Computed values

- 1T'-MoTe2, neutral helium interstitial, periodic cell with 24 atoms: rVV10 density of states within about 0.4 eV of the Fermi level 0.374 states/eV per atom
- AlV3 [Fm-3m]: WC density of states within about 0.4 eV of the Fermi level 1.153 states/eV per atom
- hexagonal ZrWS2Te2 [P-6m2], selenium on the tellurium site, 1 in every 8 substituted: rVV10 density of states within about 0.4 eV of the Fermi level 0.517 states/eV per atom
- MgCdZnCuO4 [Pm]: r²SCAN density of states within about 0.4 eV of the Fermi level 0.252 states/eV per atom, spin polarisation near the Fermi level -90.71 %, largest spin moment on one atom 0.630 μB
- hexagonal AlNiY [P-62m]: r²SCAN density of states within about 0.4 eV of the Fermi level 0.685 states/eV per atom
- GaAlNP [Pmm2]: GGA-PBE (remark: doubtful) density of states within about 0.4 eV of the Fermi level 0.045 states/eV per atom
- tetragonal Ni2TiBe [P4/mmm], tungsten on the titanium site, x_W = 25%: TPSS density of states within about 0.4 eV of the Fermi level 0.608 states/eV per atom
- K2RuMoO6 [P4/mmm], neutral O vacancy (next to 2 Ru), 30-atom cell: r²SCAN density of states within about 0.4 eV of the Fermi level 0.334 states/eV per atom
- monoclinic Ni3CoSi8 [C2/m]: PW91 density of states within about 0.4 eV of the Fermi level 0.232 states/eV per atom
- tetragonal Pt12GaGeSn2 [I4/mmm]: GGA-PBE density of states within about 0.4 eV of the Fermi level 0.387 states/eV per atom, energy of mixing from Pt6GaSn and Pt6GeSn in the P4/mmm structure -6.043 meV/atom
- trigonal Mo3CrC2N2 [P-3m1], oxygen on the nitrogen site, 1 in every 8 substituted: GGA-PBEsol (remark: doubtful) density of states within about 0.4 eV of the Fermi level 0.366 states/eV per atom
- MnP-type PtSi: r²SCAN density of states within about 0.4 eV of the Fermi level 0.245 states/eV per atom
- orthorhombic Ta3B4 [Immm], titanium on the tantalum site (12-fold site), 1 in every 15 substituted: SCAN density of states within about 0.4 eV of the Fermi level 0.249 states/eV per atom
- trigonal HgGeN2 [P3m1], lithium on the mercury site, x_Li = 25%: GGA-PBE density of states within about 0.4 eV of the Fermi level 0.252 states/eV per atom
- hexagonal VMoS4 [P-6m2]: PBE+D3(BJ) density of states within about 0.4 eV of the Fermi level 0.296 states/eV per atom, spin polarisation near the Fermi level -18.99 %, largest spin moment on one atom 0.603 μB
- trigonal AlGa2N2As [P3m1], magnesium on the aluminum site, 1 in every 4 substituted: SCAN density of states within about 0.4 eV of the Fermi level 0.083 states/eV per atom
- monoclinic AlCu6Ag7 [Pm], neutral vacant silver site (next to 8 Ag, 2 Al and 2 Cu), periodic cell with 28 atoms: DFT-LDA density of states within about 0.4 eV of the Fermi level 0.298 states/eV per atom
- orthorhombic IrTiO4 [Cmmm], nitrogen on the oxygen site (next to 2 Ir and 1 Ti), x_N = 6.25%: GGA-PBEsol density of states within about 0.4 eV of the Fermi level 0.361 states/eV per atom
- orthorhombic AlY2Si2 [Immm]: r²SCAN density of states within about 0.4 eV of the Fermi level 0.403 states/eV per atom
- monoclinic AlGaSb2 [C2/m], neutral gallium on the antimony site, periodic cell with 32 atoms: GGA-PBE density of states within about 0.4 eV of the Fermi level 0.417 states/eV per atom
- trigonal MnTaSi [P31m], arsenic on the silicon site (next to 6 Mn and 3 Ta), 1 in every 9 substituted: GGA-PBE density of states within about 0.4 eV of the Fermi level 0.667 states/eV per atom, spin polarisation near the Fermi level 10.89 %, net spin moment of the cell 7.074 μB, largest spin moment on one atom 0.930 μB
- BaAl4 [Immm], under -3% of biaxial strain in the (100) plane: PBE+D3 density of states within about 0.4 eV of the Fermi level 0.288 states/eV per atom
- fluorite-type CoSi2, aluminum on the silicon site, 1 in every 16 substituted: rev-vdW-DF2 density of states within about 0.4 eV of the Fermi level 0.391 states/eV per atom
- L10 PdPt, iron on the platinum site, 12.5% Fe doping, -0.75% biaxial strain in the (001) plane: GGA-PBE (remark: doubtful) density of states within about 0.4 eV of the Fermi level 1.361 states/eV per atom, spin polarisation near the Fermi level -8.25 %